| crystal | symmetry | functional | result |
|---|---|---|---|
| C₄H₆Ag₂F₆O₇S₂ | P1̄ | HSE06 hybrid DFT | calculated E_g (direct) 4.89 eV; calculated band gap including spin-orbit coupling 4.73 eV |
| CaIn₄MgS₈ | R3m | r2SCAN meta-GGA | calculated E_g (direct) 1.09 eV |
| Br₇FrTi₂ | P2₁/m | HSE06 hybrid DFT | calculated E_g (direct) 2.74 eV; calculated band gap including spin-orbit coupling 2.70 eV |
| Cs₂Se₆U₂Zr | C2/m | HSE06 hybrid DFT | calculated E_g (direct) 0.51 eV |